Computed values

Crystal; Symmetry; Case; Method; E_vac − E_VBM [eV]
orthorhombic ZnSiN2; Pna21; (110) surface; r2SCAN; 5.03